Within AM05, Ba3NiO4 (space group No. 167) is found to have a maximum site-projected spin moment of 1.243 μ_B.